Q: What does DFT-r2SCAN give for a Ga atom (neighbours O at 1.83, 1.86, 1.88 and 1.89 Å; nearest metal Ga at 2.85 Å; 1.79 Å from the defect) at an O vacancy (charge +1; the missing O was bonded to 3 Ga; nearest metals Ga at 1.8 Å, Ga at 1.8 Å, Ga at 1.9 Å, Ga at 3.4 Å and Ga at 3.5 Å) in amorphous Ga$_{2}$O$_{3}$ (a-Ga$_{2}$O$_{3}$) (remark: not checked against measurements; a learned potential made the glass; this method's Ga and In couplings were 30 to 70% too small in two measured radicals; the isotropic part lacks core polarization; this form is never the stable one in HSE06)?
A: The ⁶⁹Ga isotropic hyperfine coupling constant is 41.3 MHz, the principal value of A(⁶⁹Ga) with the smallest magnitude is 33.5 MHz, the ⁶⁹Ga hyperfine tensor eigenvalue of second-largest magnitude is 36.0 MHz and the largest-magnitude principal value of the ⁶⁹Ga hyperfine tensor is 54.5 MHz.

Q: What does HSE06 on r²SCAN geometries give for a Ga atom (neighbours O at 1.83, 1.83 and 1.85 Å; nearest metal Zn at 3.03 Å; 1.85 Å from the defect) with the most spin in its sphere at an O vacancy (charge +1; the missing O was bonded to 1 In, 1 Ga and 1 Zn; nearest metals Ga at 1.9 Å, Zn at 2.3 Å, In at 2.5 Å, Zn at 3.2 Å and In at 3.4 Å) in amorphous InGaZnO$_{4}$ (a-InGaZnO$_{4}$) (remark: not checked against measurements; a learned potential made the glass; it may ionize in a larger cell; this method's Ga and In couplings were 30 to 70% too small in two measured radicals; the isotropic part lacks core polarization; this form is never the stable one in HSE06)?
A: The ⁶⁹Ga isotropic hyperfine coupling constant is 1921 MHz, the principal value of A(⁶⁹Ga) with the smallest magnitude is 1857 MHz, the ⁶⁹Ga hyperfine tensor eigenvalue of second-largest magnitude is 1857 MHz and the largest-magnitude principal value of the ⁶⁹Ga hyperfine tensor is 2048 MHz.